Computed values

| Compound | Space group | Case | Method | Remark | Result | experimental value |
|---|---|---|---|---|---|---|
| magnesium orthogermanate (Mg2GeO4) | Fd-3m | - | r2SCAN+rVV10 | - | theoretical minimum direct band gap 4.14 eV | Mg2GeO4 (spinel, Fd-3m): optical gap 5.1 eV (film, spectroscopic ellipsometry) |
| DyZnAl | P6_3/mmc | - | r2SCAN | - | crystal density 6.90 g/cm^3; E_hull (compound itself excluded from the hull) 13 meV per atom; total density of states (TDOS) at EF 0.61 per eV per atom | - |
| o-diphosphorus pentoxide | - | - | HSE06 | - | theoretical minimum direct band gap 7.63 eV | - |
| Sc5Bi4Se | I4/m | - | r2SCAN+rVV10 | - | volume per atom 25.4 A^3/atom | - |
| Ta3SI4Cl3 | P3m1 | start: r²SCAN | GW (G₀W₀@r2SCAN) | - | theoretical Eg 1.73 eV | - |
| Sr16AlRh7Ta8O48 | I4/m | (001) surface plane | r2SCAN | - | surface energy per unit area 1.41 J/m² | - |
| Bi7Al16NbSe32 | I4 | - | r2SCAN | the magnetic order is undecided | net magnetic moment μ 0.04 μ_B/atom | - |
| Zn2Ta2O7 | C2/m | - | HSE06 | - | volume per atom 13.6 A^3/atom | - |